| Crystal | Symmetry | Method | Density of electronic states g(E) within roughly 0.4 eV on either side of the Fermi level [states/eV per atom] |
|---|---|---|---|
| CoTe2 (cobalt ditelluride) | Pa-3 | DFT-LDA | 0.714 |